First-principles data

MoNbN2 in P6_3/mmc, hexagonal, +2.4% uniaxial strain along [0001]; MACE-MPA-0 (machine-learned potential); volume 10.5 A^3/atom
AlNi2PtIr4 in R-3m, rhombohedral; PET-OMat-S (machine-learned potential) (remark: without LO-TO splitting); highest Γ-point phonon frequency 408 1/cm
protactinium(V) oxybromide (PaOBr3) in C2/m, monoclinic; LAK (remark: doubtful); reciprocal of the direction-averaged inverse hole effective mass 2.197 mₑ
PbSi5C2Ge4 in Pm, monoclinic; GFN1-xTB (tight binding); compression modulus 46 GPa